With r²SCAN on HSE06 geometries, we obtain for a potassium–gallium defect pair (K_i–Ga_Si) in alpha-quartz silicon dioxide (charge +1, spin 1/2, about C1 symmetry, nucleus: O with 1 Si at 1.62 Å, 1 Ga at 1.81 Å and 1 K at 2.77 Å, 2.47 Å from the atom with the most spin) (remark: HSE06, which gave the structure, may spread the hole too far) a local spin population from Voronoi analysis of 0.249 electrons.
Calculations on the transition state for diffusion of N into the Cu(110) surface (1.8 N atoms/nm², between its most stable site up to 2.15 Å deep and that 2.15 to 4.3 Å deep) with rev-vdW-DF2 (remark: a whole plane shifted sideways, so it may depend on the slab's size) yield a h_N above the clean-surface top atomic plane of -3.02 Å, a shortest N–Cu distance of 1.85 Å and a Bader effective charge of N of -1.05 e.
Calculations on the gas-phase reaction Zn(C2H5)2 → ZnH(C2H5) + C2H4 with ωB97M(2)//PBE0-D3(BJ) (remark: the same calculation in ωB97M-V missed its lab check) yield a ΔH_rxn at 298 K of 104.6 kJ mol⁻¹.
Calculations on the V_C–B complex in niobium(IV) carbide [Fm-3m] (B adjacent to 6 Nb) with r²SCAN (remark: not checked against measurements) yield a ZPE-uncorrected E_bind(B_i–vacancy) with attraction taken as positive of 3.27 eV and an interstitial B–vacancy binding energy including zero-point energy (positive = attractive) of 3.28 eV.
With r²SCAN molecular dynamics, we obtain for a PKA on the O sublattice of disilicon dinitride oxide (sinoite structure, axes c < b < a, PKA bonded to 2 Si, 200-atom supercell, 0 K, recoil about 3° off [100] and 18° from the nearest bond direction, impact parameter 0.5 Å to the Si atom 1.6 Å ahead, single trajectory at 35.7 eV PKA energy) a recoil atom kinetic energy after 27.63 fs of 5.21 eV, a recoil atom kinetic energy after 42.29 fs of 2.67 eV, a recoil atom kinetic energy after 62.03 fs of 0.64 eV, a recoil atom kinetic energy after 93.98 fs of 0.24 eV, a recoil atom kinetic energy after 139.11 fs of 1.12 eV and a recoil atom kinetic energy after 208.19 fs of 0.09 eV.
Calculations on the reaction Ru(acac)* + H* → Ru* + Hacac* on Al/Ru-terminated RuAl(110) (Hacac: acetylacetone (enol), acac: acetylacetonate) with RPBE//rev-vdW-DF2 (remark: the saddle is only one stage's, and another may be higher; a much lower path may exist; DFT didn't follow the whole path) yield an activation barrier with respect to the separately adsorbed reactants of 2.02 eV.
With HSE, we obtain for In on Si's site next to Te on Si's site in diamond cubic Si [Fd-3m] (charge 0, spin 1/2, about C3v symmetry, nucleus: Si with 4 Si at 2.36 Å, 4.48 Å from the atom with the most spin, mean of 3 alike) (remark: the cell is far too small for this state; the isotropic part lacks core polarization) a ²⁹Si a_iso of -21.7 MHz and a ²⁹Si anisotropic HFCC A_aniso (A∥ = A_iso + 2A_aniso) of 0.05 MHz.
With PBEsol ΔSCF on HSE06 geometries, we obtain for an O atom (bonded to 1 Si at 1.61 Å and 1 Hf at 1.99 Å with an angle of 133°; 3.3 Å from the defect's centre; 0.7 Å into the amorphous SiO2 from the interface) at interstitial H (charge -1; 2.3 Å into the amorphous SiO2 from the interface) in a stack of a-HfO2 on a-SiO2 (remark: atoms' shifts narrowly missed their lab check; one small model of the interface; includes this model's interface dipole) an oxygen 1s binding energy minus its average over the interior of the amorphous HfO2 lacking the defect of -0.36 eV, a ΔE_init(O 1s) relative to the mean binding energy inside defect-free a-HfO2 of -1.09 eV and a final-state contribution to the O 1s core-level shift relative to the mean line inside defect-free amorphous HfO2 of 0.73 eV.